Simulation summary

Q: What does r2SCAN give for monoclinic Ir4Pt2NiPdSi8 (space group Cm) (remark: doubtful: it includes the strain energy of another functional's geometry)?
A: The enthalpy of mixing ΔH_mix from the Pm end members Ir2PtPdSi4 and Ir2PtNiSi4 is 0.867 meV/atom.